Calculated properties

a mean-field microkinetic model on RPBE//rev-vdW-DF2 (worse than guessing on published processes) predicts that thermal atomic layer deposition of ruthenium on Ru(10-15) from (ethylbenzene)(1,3-cyclohexadiene)ruthenium and then CH3OH (doses: 10 Pa for 2 s then 100 Pa for 10 s, with 5 s purges, PhEt: ethylbenzene, chd: 1,3-cyclohexadiene) (remark: this model missed its lab check; every site acts as a step edge in the model; the precursor already loosens a ligand as it lands; the model has no sink for the precursor's carbon, so any that stays limits growth; unlimited, CVD-like growth from an endless supply of gas; not yet steady) has a net growth per cycle (GPC) of Ru at 300 °C of 7.0 atoms/nm².